Computed values

Within HSE06-D3(BJ)//r2SCAN+rVV10, the etch step (*O)2SiCl2 + HF(g) → (*O)SiCl2F + *OH (HF breaking the Si-O back bond; once the site has reacted with 1 HCl) on α-cristobalite SiO₂(101) surface with a coverage of 4.9 Cl/nm² (1.63 nm² surface cell) (remark: r2SCAN+rVV10 missed its lab check on barriers) is found to have an activation barrier relative to the adsorbed reactants of 1.39 eV, a barrier height relative to the separated reactants of 1.21 eV, a backward activation energy E_a,b of 0.88 eV and a ΔE‡_overall (maximum of E_j − E_i with state j after state i) of 1.39 eV.